Simulation summary

CaLa2Rh (space group R-3m) by r²SCAN => avg. Bader vol. (Ca) 46.5 Å3, avg. Bader vol. (La) 35.1 Å3, avg. Bader vol. (Rh) 30.7 Å3
V2NiRh3 (space group Cmmm) by r²SCAN => avg. Bader vol. (V) 9.4 Å3, avg. Bader vol. (Ni) 11.2 Å3, avg. Bader vol. (Rh) 15.9 Å3
Hf3Zr2Mn (space group Cmmm) by r²SCAN => avg. Bader vol. (Hf) 20.1 Å3, avg. Bader vol. (Zr) 20.9 Å3, avg. Bader vol. (Mn) 20.8 Å3
Rb(HF)(H2PO4) (space group Pna21) by r²SCAN => avg. Bader vol. (Rb) 26.2 Å3, avg. Bader vol. (H) 1.2 Å3, avg. Bader vol. (P) 2.9 Å3, avg. Bader vol. (O) 18.0 Å3, avg. Bader vol. (F) 19.4 Å3
Ti2CuSi2 (space group C2/m) by r²SCAN => avg. Bader vol. (Ti) 10.8 Å3, avg. Bader vol. (Cu) 14.1 Å3, avg. Bader vol. (Si) 17.6 Å3
TlAgSrF6 (space group P42nm) by r²SCAN => avg. Bader vol. (Tl) 15.5 Å3, avg. Bader vol. (Ag) 21.0 Å3, avg. Bader vol. (Sr) 17.8 Å3, avg. Bader vol. (F) 17.3 Å3
La3Pt4Zn4 (space group Immm) by r²SCAN => avg. Bader vol. (La) 20.7 Å3, avg. Bader vol. (Pt) 25.9 Å3, avg. Bader vol. (Zn) 14.7 Å3
Cr2VMoO6 (space group R3) by r²SCAN+U => avg. Bader vol. (Cr) 7.8 Å3, avg. Bader vol. (V) 7.9 Å3, avg. Bader vol. (Mo) 12.0 Å3, avg. Bader vol. (O) 11.4 Å3